Computed values

## zinc-blende SiGe, silicon–germanium divacancy, an ordered alloy, charge -2, spin 1, about Cs symmetry, nucleus: Si with 4 Ge at 2.40 to 2.44 Å, 4.33 Å from the atom with the most spin, mean of 4 alike
HSE06 results
remark: the isotropic part lacks core polarization
principal ²⁹Si hyperfine value (smallest in size): -13.0 MHz
principal ²⁹Si hyperfine value (middle in size): -13.8 MHz
principal ²⁹Si hyperfine value (largest in size): -22.8 MHz

## single gas-phase pair of neutral Sb and Hg atoms, lowest state identified, spin-unrestricted SCF
scalar-relativistic r2SCAN results
expectation value of S² (2.6 Å apart): 3.76
expectation value of S² (2.8 Å apart): 3.76
expectation value of S² (3 Å apart): 3.76

## Ir cluster with 4 atoms on Ru(0001), putative global minimum, unreacted with the surface
PBEsol results
remark: the same calculation in r2SCAN+rVV10 missed its lab check; a larger cell may hold a lower, longer shape
binding energy per atom against isolated adatoms (positive if bound): 0.50 eV
energy to detach one atom as an isolated adatom: 0.81 eV
energy per atom relative to the bulk metal: 1.00 eV
binding energy per atom against free atoms (positive if bound): 7.38 eV
energy to split into adsorbed clusters of 2 and 2 atoms: 1.05 eV

## aqueous conversion of [Sn(C3H4N2)(H2O)3]²⁺ (distorted seesaw, singlet, ligand bound by 1 ring N, protonated at ring N) to [Sn(C3H4N2)(H2O)2]²⁺ (trigonal pyramidal, singlet, ligand bound by 1 ring N, protonated at ring N), balanced by liquid water; ligand, in any protonation state: pyrazole
LC-ωPBE-D3(BJ)/SMD//B3LYP-D4 with no outer waters results
remark: not checked against measurements
standard Gibbs energy change at 25 °C: 10.3 kJ/mol

## Cp adsorbed on Ni/Si-terminated NiSi(010) (axes b < a < c)
r2SCAN+rVV10//rev-vdW-DF2 results
remark: the same calculation in rev-vdW-DF2 missed its lab check
formation energy (against CH4(g) and H2(g)): 4.59 eV

## surface step C2H2* + O* → CHC* + OH* on the (110) face of tungsten
harmonic transition-state theory on optB88-vdW//rev-vdW-DF2 results
remark: the same calculation in rev-vdW-DF2 missed its lab check on barriers
log10 of the forward rate constant in s⁻¹ (200 °C, per site at unit coverages): -6.5
log10 of the forward rate constant in s⁻¹ (300 °C, per site at unit coverages): -3.0
log10 of the forward rate constant in s⁻¹ (400 °C, per site at unit coverages): -0.6
log10 of the backward rate constant in s⁻¹ (300 °C, per site at unit coverages): 8.1

## SiH2 on an initially clean (100) surface of TiN, non-dissociative adsorption, θ = 0.86 nm⁻²
vdW-DF2 results
shortest bond from adsorbate Si to surface N: 1.85 Å

## surface step CH2C(O)CHCO* + O* → CHC(O)CHCO* + OH* on the (0001) face of cobalt
r2SCAN+rVV10//rev-vdW-DF2 results
remark: the same calculation in rev-vdW-DF2 missed its lab check
activation barrier from the separately adsorbed reactants: 1.53 eV

## (11-20) slab in vacuum with 10 cation layers cleaved from bulk wurtzite GaN (space group P6_3mc), biaxial strain ε = -2%, bare surfaces
r2SCAN+rVV10 results
remark: the same calculation in HSE06 missed its lab check; the k-mesh can miss a band edge
ionisation energy (from the bulk band edge, mean of both faces): 5.96 eV

## CHNH–TiSi2(131) adsorption system (Strukturbericht C54 substrate, Si/Ti termination, Miller indices in the a < b < c setting)
r2SCAN+rVV10//rev-vdW-DF2 results
remark: the same calculation in rev-vdW-DF2 missed its lab check
formation energy (against CH4(g), NH3(g) and H2(g)): 0.67 eV

## amorphous GaZnO_x (Ga/Zn = 1/2), Zn atom (bonded to 4 O; 2.77 Å from the defect) at interstitial H (charge -1; as H on metal; nearest metals Zn at 1.7 Å, Zn at 1.7 Å, Zn at 2.8 Å, Ga at 2.8 Å and Zn at 3.1 Å)
LAK on r2SCAN geometries results
remark: such values missed their lab check; a learned potential made the glass; usually not the lowest form at this charge
quadrupole coupling C_Q of ⁶⁷Zn: 26.5 MHz

## Zr-substituted anatase TiO2 (1 Zr on Ti sites per 8 formula units), P2 phase, (001) film, biaxial strain of +2%
r2SCAN+rVV10 results
remark: not checked against measurements
strain energy relative to the stress-free cell: 24.6 meV per formula unit
mean in-plane stress (positive if tensile): 5.3 GPa

## Ga2O3 in the amorphous phase, O atom (of a hydroxyl; neighbours Ga at 1.84 Å (which has 4 O), Ga at 1.94 Å (3 O); H at 1.044 Å; 1.04 Å from the defect) at interstitial H (charge -1; as a hydroxyl; nearest metals Ga at 2.5 Å, Ga at 2.6 Å, Ga at 2.6 Å, Ga at 2.7 Å and Ga at 3.0 Å)
r2SCAN results
remark: not checked against measurements; a learned potential made the glass; metals trap two of the electrons, and in HSE06 such forms are almost never as stable as charge +1; without the cell's charged background, about 0.2 eV higher per unit of positive charge; with the core hole its sign may differ
initial-state O 1s binding-energy shift (relative to its element's mean in the defect-free film): 0.01 eV
initial-state O 1s binding-energy shift (relative to the same atom without the defect): -0.51 eV

## initially clean amorphous Al2O3 after adsorption of 14.4 HF/nm², A = 1.11 nm² per surface cell
r2SCAN+rVV10 results
remark: a rebuilt layer, which a real surface needn't reach; one patch of a glass that a learned potential made; the slab may be too thin
mean Bader charge before the modification (surface Al bonded to 1 F of the added atoms): 2.58 e
mean Bader charge after the modification (surface Al bonded to 1 F of the added atoms): 2.60 e
mean length of the intact back bonds to O before the modification (surface Al bonded to 1 F of the added atoms): 1.818 Å
mean length of the intact back bonds to O after the modification (surface Al bonded to 1 F of the added atoms): 1.834 Å

## HfZrO4 (#7), W dopant on a Hf site, total spin moment of 2 μB in the -2 charge state and 1 μB in the -3 charge state
DD-r2SCAN results
remark: one charge is never the lowest (negative U); from an extrapolated curve; such values missed their lab check
relaxation energy (charge -3, from the geometry of charge -2): 1.43 eV
Huang Rhys factor (charge -3, from the geometry of charge -2): 69

## W(NtBu)2(NMe2)2 adsorbed on hydroxylated anatase TiO2(001), with 4.7 terminal OH per nm², non-dissociative adsorption, θ = 0.39 nm⁻²
r2SCAN+rVV10 results
remark: the real surface's reconstruction is left out
shortest bond from adsorbate N to surface Ti: 2.18 Å
shortest bond from adsorbate W to surface O: 2.17 Å
largest change in W-N bond length on adsorption: 0.160 Å
largest change in C-N bond length on adsorption: 0.028 Å
largest change in C-H bond length on adsorption: -0.012 Å

## (111) ISF in zb-Cd0.75Mg0.25Te (random alloy), in the absence of segregation
PBEsol on r2SCAN geometries results
remark: the same calculation in r2SCAN missed its lab check
fault energy: 7.1 mJ/m²

## gaseous SnCl3(OCH2CF3), name: trichloro(2,2,2-trifluoroethoxo)tin
ωB97X-D3(BJ) results
zero-point energy: 1.410 eV

## gaseous ZrFCl2⁺, singlet, cation of: dichlorofluorozirconium
ωB97X-D3(BJ) results
harmonic wavenumber (mode 1 of 6 in ascending order): 97 cm-1
harmonic wavenumber (mode 2 of 6 in ascending order): 122 cm-1
harmonic wavenumber (mode 3 of 6 in ascending order): 156 cm-1
harmonic wavenumber (mode 4 of 6 in ascending order): 474 cm-1
harmonic wavenumber (mode 5 of 6 in ascending order): 499 cm-1
harmonic wavenumber (mode 6 of 6 in ascending order): 756 cm-1

## Si(100) 2×1 with both atoms of every dimer bearing one F, etch step (*Si)2SiF2 → the surface without it + SiF2(g) (SiF2 leaving; once the site has reacted with 1 F2), A = 1.18 nm² per surface cell
r2SCAN+rVV10 results
remark: the saddle may be that of another motion
Si-Si distance at the transition state (a bond that the reaction breaks, shorter of two): 3.98 Å
Si-Si distance at the transition state (a bond that the reaction breaks, longer of two): 4.27 Å
lower bound on the transition state's imaginary frequency: 53 cm-1

## aqueous reaction H2O2 + H16GeSi9 (SMILES [SiH2]1[SiH]2[SiH2][SiH]3[SiH2][SiH]1[SiH2][GeH]([SiH2]2)[SiH2]3) → H2O + H16GeOSi9 (SMILES [O]1[SiH2][SiH]2[SiH2][SiH]3[SiH2][SiH]([SiH2]2)[SiH2][GeH]1[SiH2]3), un-ionized molecules at 1 M in pure water, without explicit solvation
ωB97M-V/SMD//B3LYP-D4 results
remark: checked against only a few measurements
Gibbs energy of reaction at 25 °C: -394.4 kJ/mol
electronic energy of reaction: -408.2 kJ/mol

## β-Si3N4 (#176), interstitial Ti, charge 0, spin 1, about Ci symmetry, nucleus: Si with 4 N at 1.73 to 1.74 Å, 3.47 Å from the atom with the most spin, mean of 2 alike, the higher in isotropic coupling's size of 2 such
PBEsol on HSE06 geometries results
remark: this charge is never the stable one; the isotropic part lacks core polarization
isotropic ²⁹Si hyperfine coupling a: -14.7 MHz
axial ²⁹Si hyperfine coupling b (A∥ = a + 2b): -0.45 MHz

## amorphous SiO2 with 4.1 OH per 100 Å² of surface, reaction O-H* + Hf(OtBu)4 → O-Hf(OtBu)3* + tBuOH (Hf(OtBu)4 = tetrakis(tert-butoxo)hafnium) at a full inhibitor layer of butylphosphonic acid (bound by BuPO3H2 + OH* → PC4H10O3* + H2O; 3.4 per nm²), less one molecule per cell,, slab cell with a surface area of 1.45 nm²
rev-vdW-DF2//r2SCAN+rVV10 results
remark: not checked against measurements; from a constrained structure, not a true saddle; one patch of a glass that a learned potential made; the slab has a lower form
transition-state energy (relative to the separated reactants): 1.17 eV
activation barrier (from the adsorbed state): 2.01 eV

## gas-phase dissociation SiF3(NEt2)⁻ → SiF3 + NEt2⁻
ωB97M-V//ωB97X-D3(BJ) results
remark: not checked against measurements; the ion is at best metastable; a dipole-bound anion wouldn't show in this basis
dissociation energy at 0 K: 3.09 eV